Q: What does r²SCAN give for the (001) face of BaLaZr₃Ru₂SnSe in P4/nmm, tetragonal?
A: The work function is 1.8 eV.

Task: estimate the r2SCAN+rVV10 result for Li₂GdSiN₃ in C2/m, monoclinic.
Answer: bulk modulus 80 GPa